Calculated properties

DFT (r2SCAN) run on Cl on O's site in amorphous In-Ga-Zn oxide (In:Ga:Zn = 5:1:6), at an O site originally bonded to Zn at 1.94 Å, Zn at 1.97 Å, Zn at 2.03 Å, In at 2.10 Å (remark: a learned potential made the glass; not checked against measurements; one site in one model; includes a lasting rearrangement of the glass) finished: O vacancy filling energy relative to ½Cl2 (q = +2 empty, q = +1 filled, E_F at the CBM, negative if exothermic) = -1.63 eV
HISS run on Cl_O in amorphous In-Ga-Zn-O (In:Ga:Zn = 2:1:2), O site, original bond lengths Zn–O 1.88 Å, Ga–O 2.07 Å, In–O 2.16 and 2.34 Å (remark: a learned potential made the glass; not checked against measurements; one site in one model; includes a lasting rearrangement of the glass) finished: O vacancy filling energy relative to ½Cl2 (q = 0 empty, q = +1 filled, E_F at the CBM, negative if exothermic) = -1.99 eV, O vacancy filling energy relative to ½Cl2 (q = +2 empty, q = +1 filled, E_F at the CBM, negative if exothermic) = -1.66 eV